In the lab, MoN (phase not stated) shows a formation enthalpy of -70 kJ/mol. B1-MoN was studied in SevenNet-l3i5 (machine-learned potential), where its formation energy equals -0.04 eV/atom. As measured, ZnSiO3 (phase not stated) has a formation enthalpy of -306.95 kcal/mol (298 K). ZnSiO3 ilmenite was studied in DFT (r2SCAN) (remark: doubtful: it includes the strain energy of another functional's geometry), where its formation energy equals -2.41 eV/atom. Measurements on InCu2 (P63/mmc) find a formation enthalpy of -24 kJ/mol (η). η-InCu2 (space group No. 194) was studied in DFT (r2SCAN), where its formation energy equals 0.06 eV/atom. Al2PSb (space group No. 166) was studied in DFT (r2SCAN), where its formation energy equals -0.15 eV/atom. Within DFT-PBE, Al5CoMoTi (space group No. 123) is found to have a formation energy of -0.26 eV/atom. Within MACE-MPA-0+D3(BJ) (machine-learned potential), ZnCdSe2 (space group No. 160) is found to have a formation energy of -0.61 eV/atom. Within PET-OMat-S (machine-learned potential), Co2HfSi2 (space group No. 139) is found to have a formation energy of -0.75 eV/atom. Within MACE-MPA-0 (machine-learned potential), SbBPAs (space group R3m) is found to have a formation energy of 0.19 eV/atom. GaAu2Ag (space group No. 216) was studied in RPBE, where its formation energy equals -0.06 eV/atom. Ba2BiTaS6 (space group R-3) was studied in DFT-PBE, where its formation energy equals -1.23 eV/atom. YAgNF (space group No. 156) was studied in DFT (LDA) (remark: doubtful: it includes the strain energy of another functional's geometry), where its formation energy equals -1.21 eV/atom. Within DFT-PBEsol, Pb2SnTiO6 (space group P4/mmm) is found to have a formation energy of -1.96 eV/atom. Al2Zn2O5 (space group No. 194) was studied in SevenNet-0 (machine-learned potential), where its formation energy equals -2.26 eV/atom. ScNa3F6 (space group No. 225) was studied in DFT-PBEsol, where its formation energy equals -3.15 eV/atom. Within DFT-PBE, Zr3N4 (space group No. 220) is found to have a formation energy of -1.59 eV/atom. Al3Si6N11 (space group No. 100) was studied in DFT-PBEsol, where its formation energy equals -0.88 eV/atom. Within DFT (r2SCAN), ZrHfYLiO6 (space group No. 82) (remark: doubtful: it includes the strain energy of another functional's geometry) is found to have a formation energy of -3.46 eV/atom. ZnCd2MgTe4 (space group No. 156) was studied in DFT-PBEsol, where its formation energy equals -0.48 eV/atom. KLaTi2O6 (space group Amm2) was studied in LAK (remark: doubtful: it includes the strain energy of another functional's geometry), where its formation energy equals -3.44 eV/atom. SiGe3 (space group No. 156) was studied in PBE+D3(BJ), where its formation energy equals 0.04 eV/atom. Within PET-OMat-S (machine-learned potential), EuGeN2 (space group No. 156) is found to have a formation energy of -0.33 eV/atom. Within vdW-DF-cx, Re3SnS4Se4 (space group Pmm2) is found to have a formation energy of -0.26 eV/atom. Within WC, NbNa2SbO6 (space group No. 148) (R-3 chemical order, 100% hetero-pairs) (remark: doubtful: it includes the strain energy of another functional's geometry) is found to have a formation energy of -2.08 eV/atom. Cd2SeTe (space group No. 160) was studied in DFT (r2SCAN) (remark: doubtful: it includes the strain energy of another functional's geometry), where its formation energy equals -0.64 eV/atom. In the lab, Ni2Si (δ, orthorhombic, Pnma) shows a formation enthalpy of -0.486 eV/atom. Within PET-OMat-S (machine-learned potential), theta-Ni2Si (space group P63/mmc) is found to have a formation energy of -0.50 eV/atom. Within PET-OMat-S (machine-learned potential), Al5Co3Ni2 (space group No. 187) is found to have a formation energy of 0.05 eV/atom. CdRe6GeC2 (space group No. 123) was studied in DFT-PBE, where its formation energy equals 0.55 eV/atom. Within PET-OMAD-S (machine-learned potential), Ge3Hf3N8 (space group No. 174) is found to have a formation energy of -0.81 eV/atom. HgCd3S2Se2 (space group No. 156) was studied in DFT-PBE, where its formation energy equals -0.54 eV/atom. HgCd6SeTe6 (space group No. 8) was studied in PET-OMAD-S (machine-learned potential), where its formation energy equals -0.36 eV/atom. Within DFT-PBE, Bi2FeAlO6 (space group P4/mmm) is found to have a formation energy of -1.52 eV/atom. Zn3CaS4 (space group No. 38) was studied in WC (remark: doubtful: it includes the strain energy of another functional's geometry), where its formation energy equals -0.99 eV/atom.